Computed values

monoclinic HfO2 [P21/c], Ba on Hf's site next to a vacancy of O, charge -1, spin 1/2, on the O site with 3 Hf at a mean 2.08 Å, about C1 symmetry, nucleus: Ba with 8 O at 2.38 to 3.37 Å, part of the defect, 3.54 Å from the atom with the most spin
functional: r²SCAN on HSE06 geometries
quadrupole coupling constant eQV_zz/h of ¹³⁷Ba: -126 MHz
local spin population from Voronoi analysis: 0.166 electrons